Calculated properties

With DFT (PBEsol), we obtain for a neutral Sn-on-Si antisite defect (site 2 of 2) in Sn₃GeSi₂N₈ [Pm, monoclinic] (28-atom supercell) an average displacement of first-nearest-neighbor atoms away from the defect site of 0.224 angstrom and a maximum host-atom displacement Δr_max of 0.314 angstrom. Calculations on a neutral Cd-on-Ni antisite defect in CdNiO₂ [R-3m, rhombohedral] (28-atom supercell) with DFT (PBEsol) yield an average displacement of first-nearest-neighbor atoms away from the defect site of 0.165 angstrom and a maximum host-atom displacement Δr_max of 0.165 angstrom. Calculations on a neutral Ru vacancy in Ru2FeSn [Fm-3m] (32-atom cell) with DFT (PBEsol) yield an average displacement of first-nearest-neighbor atoms away from the defect site of -0.087 angstrom and a maximum host-atom displacement Δr_max of 0.160 angstrom. Calculations on a neutral Ru-on-Co antisite defect in RuCoAl₂ [P4/mmm, tetragonal] (32-atom supercell) with DFT (PBEsol) yield an average displacement of first-nearest-neighbor atoms away from the defect site of 0.026 angstrom and a maximum host-atom displacement Δr_max of 0.028 angstrom. Calculations on a neutral Al vacancy in SbNi₂AlO₆ [R3, rhombohedral] (40-atom supercell) with DFT (PBE) yield an average displacement of first-nearest-neighbor atoms away from the defect site of 0.154 angstrom and a maximum host-atom displacement Δr_max of 0.213 angstrom. With DFT (PBEsol), we obtain for a neutral Hf-on-Al antisite defect (site 2 of 4) in Al₄HfZrC₅ [R3m, rhombohedral] (33-atom supercell) an average displacement of first-nearest-neighbor atoms away from the defect site of 0.088 angstrom and a maximum host-atom displacement Δr_max of 0.138 angstrom. Calculations on a neutral H vacancy in KMgH3 [Pm-3m] (40-atom cell) with DFT (PBEsol) yield an average displacement of first-nearest-neighbor atoms away from the defect site of 0.006 angstrom and a maximum host-atom displacement Δr_max of 0.038 angstrom. With DFT (PBEsol), we obtain for a neutral O vacancy (site 7 of 8) in ZrTi₃O₈ [Cm, monoclinic] (36-atom supercell) an average displacement of first-nearest-neighbor atoms away from the defect site of 0.059 angstrom and a maximum host-atom displacement Δr_max of 0.225 angstrom.